Calculated properties

When Cl on Se's site in free-standing monolayer WSe2 (2H) under 4% biaxial tension is calculated with HSE06 (remark: a shallow level, mostly set by the cell's size; depends on the cell's size; such values missed their lab check), the (0/+) defect level above the top of the valence band is 1.02 eV, the (0/+) defect level below the bottom of the conduction band is 0.47 eV and the (+1/0) charge transition level relative to the vacuum level is -4.57 eV.
We ran unimolecular rate theory on PBE0-D3(BJ) on gaseous CoI2 (at 10 Pa with 100 Pa N2 as the bath gas) (remark: the same calculation in ωB97M-V missed its lab check on main-group rates; spin-orbit coupling is treated only roughly) and found that its log10 of the upper limit to the total single-step unimolecular decomposition rate in s⁻¹ at 100 °C is -28.4, its log10 of the upper limit to the total single-step unimolecular decomposition rate in s⁻¹ at 200 °C is -20.2, its log10 of the upper limit to the total single-step unimolecular decomposition rate in s⁻¹ at 300 °C is -14.9 and its log10 of the upper limit to the total single-step unimolecular decomposition rate in s⁻¹ at 400 °C is -11.3.
When a Zn atom (with a share of the trapped electrons; neighbours O at 1.98, 2.04 and 2.05 Å; nearest metal Ga at 2.38 Å; 3.55 Å from the defect) at interstitial H (charge -1; as a hydroxyl; nearest metals Zn at 2.4 Å, Ga at 2.5 Å, Zn at 2.5 Å, Zn at 2.5 Å and Ga at 3.0 Å) in amorphous GaZnO_x (Ga/Zn = 1/2) is calculated with HSE06 ΔSCF on r2SCAN geometries (remark: not checked against measurements; a learned potential made the glass; metals trap two of the electrons, and in HSE06 such forms are almost never as stable as charge +1; without the cell's charged background, about 0.2 eV higher per unit of positive charge), the zinc 2p core-level binding energy minus its mean value in the film without defects is -0.56 eV.
We ran scalar-relativistic r2SCAN on an isolated Mg⁰–Cs⁰ atom pair (lowest-lying state found, classical elastic scattering, repulsive part of the interaction, Cs initially at rest, vs. Mg lab kinetic energy) (remark: not checked against measurements) and found that its elastic stopping cross section at 118 eV is 135 eV Å², its elastic stopping cross section at 355 eV is 222 eV Å², its elastic stopping cross section at 1183 eV is 369 eV Å² and its elastic stopping cross section at 3549 eV is 516 eV Å².
We ran r2SCAN-D4/SMD//B3LYP-D4 on the aqueous cleavage of the Si-O bond of SiF3-OSi(CH3)3 (a cluster model of a silylated oxide or low-k film) by water (helped by H3PO4) (3 added explicit waters, c(etchant) = 1 mol/L, along the associative path) (remark: this method missed its lab check) and found that its relative Gibbs energy of the pre-reactive complex (25 °C, separated reactants as zero) is 27.5 kJ mol⁻¹, its first transition-state free energy referenced to the reactants at infinite separation (silicon–oxygen bond formation, 25 °C) is 45.4 kJ mol⁻¹, its Gibbs free energy of the first intermediate (adduct) relative to the separated reactants at 25 °C is 19.5 kJ mol⁻¹, its G(INT2, adduct) − G(separated reactants) at 25 °C is 15.9 kJ mol⁻¹, its TS3 free energy referenced to the free reactants (H transfer, 25 °C) is 34.6 kJ mol⁻¹ and its Gibbs energy ΔG at 25 °C of the third intermediate (an adduct) referenced to infinitely separated reactants is 38.9 kJ mol⁻¹.
When gaseous TeCl(NMe2) (name: chloro(dimethylamido)tellurium) is calculated with ωB97M-V//ωB97X-D3(BJ), the Te 5p weight in the excess-electron MO of the relaxed anion is 67 %, the N 2p weight in the excess-electron MO of the relaxed anion is 18 %, the Cl 3p weight in the excess-electron MO of the relaxed anion is 9 % and the excess-electron orbital RMS radius (optimised anion) is 2.0 Å.
We ran RPBE ΔSCF on r2SCAN+rVV10 geometries on a C atom (bonded to 3 H and C, and to Mo of the surface) of intact adsorbed acetylacetone (enol) on clean Mo(110) surface (surface concentration Γ = 0.89 nm⁻²) (remark: not checked against measurements) and found that its core-level C 1s binding-energy shift (relative to C bonded to 3 H and C in gaseous Hacac, 1.49 Å from its heavy neighbour, after adding the adsorbate-free surface's work function) is -1.56 eV.
We ran DD-RSH-CAM on the C_i defect in Al7GaN8 (Cm, monoclinic) (alloy with an ordered atomic arrangement) (remark: a lower state may be missing; this method missed its lab check on levels) and found that its ZPL of the conduction-band-to-defect transition (initial charge state +2) is 3.33 eV, its dFC (electron capture, initial charge state +2) is 1.48 eV, its photoluminescence peak energy for radiative recombination of a conduction-band electron with the defect in charge state +2 is 1.85 eV and its spectral width of the emission at room temperature (e⁻ capture, initial q = +2) is 1.02 eV.